## In4NSb3 (space group R3m)
r2SCAN results
remark: without LO-TO splitting
highest phonon wavenumber at q = 0 (without LO–TO splitting): 503 cm^-1

## In5AlAs3P3 (space group P3m1)
PBEsol results
remark: without LO-TO splitting
highest phonon wavenumber at q = 0 (without LO–TO splitting): 370 cm^-1